Calculated properties

* orthorhombic In<sub>3</sub>PAs<sub>2</sub> (Imm2, orthorhombic), (100) slab, thickness t = 8.5 Å: PBEsol surface energy per unit area 0.6 J m-2
* orthorhombic Ti<sub>3</sub>MoN<sub>2</sub> (Imm2, orthorhombic), (010) slab, thickness t = 8.3 Å: PET-OMat-S (machine-learned potential) surface energy per unit area 1.8 J m-2
* orthorhombic PdAuSn<sub>8</sub> (C222, orthorhombic), (010) slab, thickness t = 17.4 Å: PBEsol surface energy per unit area 0.5 J m-2
* monoclinic BaCO<sub>3</sub> (C2/m, monoclinic), (100) slab, thickness t = 6.7 Å: MACE-MPA-0 (machine-learned potential) surface energy per unit area 0.4 J m-2
* hexagonal Ag<sub>3</sub>Cd (P6<sub>3</sub>/mmc, hexagonal), (0001) slab, thickness t = 4.8 Å: SevenNet-0 (machine-learned potential) surface energy per unit area 0.6 J m-2
* L11 CoPt, (10-10) slab, thickness t = 6.2 Å: PET-OMat-S (machine-learned potential) surface energy per unit area 2.0 J m-2
* HfTaCrN3 (Imm2), (010) surface, 8.7 Å film: PBEsol surface energy per unit area 1.2 J m-2
* HfMoSi (Pnma), (010) surface, 5.2 Å film: PBE (remark: doubtful: it includes the strain energy of another functional's geometry) surface energy per unit area 2.6 J m-2
* argutite (GeO<sub>2</sub>), (100) slab, thickness t = 8.9 Å: rSCAN (remark: doubtful: it includes the strain energy of another functional's geometry) surface energy per unit area 1.2 J m-2
* orthorhombic HfZrNbN<sub>3</sub> (Imm2, orthorhombic), (010) slab, thickness t = 6.8 Å: r²SCAN surface energy per unit area 1.6 J m-2
* monoclinic TiGeSi (C2/c, monoclinic), (001) slab, thickness t = 8.6 Å: PBEsol surface energy per unit area 1.9 J m-2
* dhcp Ag, (0001) slab, thickness t = 7.1 Å: SCC-DFTB (tight binding) surface energy per unit area 1.1 J m-2; vs experiment: Ag (Fm-3m): mean surface energy 1.14 J/m² (crystal-vapour)
* orthorhombic TiIrO<sub>4</sub> (Cmmm, orthorhombic), (010) slab, thickness t = 6.5 Å: LDA (remark: doubtful: it includes the strain energy of another functional's geometry) surface energy per unit area 1.2 J m-2
* rhombohedral Y<sub>2</sub>O<sub>3</sub> (R-3c, rhombohedral), (0001) slab, thickness t = 14.9 Å: LDA (remark: doubtful: it includes the strain energy of another functional's geometry) surface energy per unit area 1.7 J m-2; vs experiment: Y2O3 (cubic, Ia-3): mean surface energy 1.66 J/m² (surface enthalpy)
* rhombohedral InGaNSb (R3m, rhombohedral), (11-20) slab, thickness t = 5.8 Å: PBEsol surface energy per unit area 0.5 J m-2
* CaPbS2 (R-3m), (11-20) surface, 8.1 Å film: PBEsol surface energy per unit area 0.6 J m-2
* rhombohedral ordered Ga<sub>0.6</sub>Al<sub>0.4</sub>P<sub>0.2</sub>As<sub>0.8</sub> (R3m, rhombohedral), (11-20) slab, thickness t = 6.0 Å: PBE+D3(BJ) (remark: doubtful: it includes the strain energy of another functional's geometry) surface energy per unit area 1.0 J m-2
* orthorhombic VW<sub>2</sub> (Fmmm, orthorhombic), (001) slab, thickness t = 13.0 Å: MACE-MPA-0 (machine-learned potential) surface energy per unit area 3.4 J m-2
* orthorhombic ordered NbAs<sub>0.5</sub>P<sub>0.5</sub> (Imm2, orthorhombic), (010) slab, thickness t = 3.4 Å: PBE (remark: doubtful: it includes the strain energy of another functional's geometry) surface energy per unit area 1.8 J m-2
* cubic FeSe<sub>2</sub> (Pa-3, cubic), (001) slab, thickness t = 8.6 Å: r²SCAN (remark: doubtful: it includes the strain energy of another functional's geometry) surface energy per unit area 1.0 J m-2
* monoclinic Ag<sub>2</sub>CO<sub>3</sub>, (001) slab, thickness t = 4.9 Å: PBEsol surface energy per unit area 0.4 J m-2
* orthorhombic PdS<sub>2</sub> (Pbca, orthorhombic), (010) slab, thickness t = 11.2 Å: PBE (remark: doubtful: it includes the strain energy of another functional's geometry) surface energy per unit area 0.6 J m-2
* rhombohedral Sn<sub>4</sub>As<sub>3</sub> (R-3m, rhombohedral), (10-11) slab, thickness t = 3.5 Å: PET-OMat-S (machine-learned potential) surface energy per unit area 0.5 J m-2
* tetragonal NiAl<sub>4</sub> (I4/m, tetragonal), (001) slab, thickness t = 5.8 Å: revPBE (remark: doubtful: it includes the strain energy of another functional's geometry) surface energy per unit area 0.9 J m-2
* tetragonal CaMnBi<sub>2</sub> (P4/nmm, tetragonal), (100) slab, thickness t = 9.0 Å: r²SCAN (remark: not the ground state; doubtful: it includes the strain energy of another functional's geometry) surface energy per unit area 0.7 J m-2
* orthorhombic ZnSn<sub>2</sub>O<sub>5</sub> (Cmcm, orthorhombic), (001) slab, thickness t = 10.4 Å: PBEsol+U (remark: doubtful: it includes the strain energy of another functional's geometry) surface energy per unit area 1.7 J m-2
* rhombohedral ordered InP<sub>0.5</sub>Sb<sub>0.5</sub> (R3m, rhombohedral), (11-20) slab, thickness t = 6.6 Å: PET-MAD-S 1.6 (machine-learned potential) surface energy per unit area 0.5 J m-2
* monoclinic Mg<sub>5</sub>ZnO<sub>6</sub> (C2/m, monoclinic), (100) slab, thickness t = 6.3 Å: PBEsol surface energy per unit area 1.0 J m-2
* tetragonal TlGaSe<sub>2</sub> (I4/mcm, tetragonal), (100) slab, thickness t = 7.8 Å: PBEsol (remark: doubtful: it includes the strain energy of another functional's geometry) surface energy per unit area 0.2 J m-2
* Cu4Al (R-3m), (10-11) surface, 9.2 Å film: EAM (force field) surface energy per unit area 1.3 J m-2
* cubic SrF<sub>2</sub>, (110) slab, thickness t = 4.1 Å: PBE surface energy per unit area 0.6 J m-2; vs experiment: SrF2 (fluorite, Fm-3m): surface energy 0.42 J/m² (controlled cleavage)
* CSi7 (Cm), (010) surface, 3.6 Å film: r²SCAN surface energy per unit area 1.0 J m-2